Calculated properties

Compound & Symmetry & System & Method & Result \\
\hline
monoclinic NaSbO$_2$ & C2/c, #15 & - & GGA-PBEsol & lowest zone-centre optic mode frequency (negative when imaginary) 68.50 cm⁻¹ \\
tetragonal Be$_2$STe & I$\bar{4}$2d, #122 & - & PET-OMat-S (machine-learned potential) & lowest zone-centre optic mode frequency (negative when imaginary) 123.0 cm⁻¹ \\
Ag2YGaSe4 & I-4 & - & PET-MAD-S 1.6 (machine-learned potential) & lowest zone-centre optic mode frequency (negative when imaginary) 13.31 cm⁻¹ \\
tetragonal ScZrRuCu & P4mm, #99 & - & GGA-PBEsol & lowest zone-centre optic mode frequency (negative when imaginary) 125.1 cm⁻¹; basal-plane ρ$_e$-ph at 300 K 27.56 μΩ cm; phonon resistivity ρ$_{ph}$ parallel to c at T = 300 K 25.32 μΩ cm; electron-phonon interaction constant lambda 0.567; electron MFP at 300 K 4.341 nm \\
tetragonal Rb$_2$MgSiO$_4$ & I$\bar{4}$2m, #121 & - & MACE-MPA-0 (machine-learned potential) & lowest zone-centre optic mode frequency (negative when imaginary) -64.69 cm⁻¹ \\
tetragonal Pd$_5$AgSi & P4/mmm, #123 & - & HSE & lowest zone-centre optic mode frequency (negative when imaginary) 74.60 cm⁻¹ \\
SrTaNO2 & Ima2 & - & PET-OMAD-S (machine-learned potential) & lowest zone-centre optic mode frequency (negative when imaginary) -62.10 cm⁻¹ \\
triclinic CsMgBeBr$_5$ & P1, #1 & on the lattice of CsMgBeCl5 & PET-MAD-S 1.6 (machine-learned potential) & lowest zone-centre optic mode frequency (negative when imaginary) 46.97 cm⁻¹ \\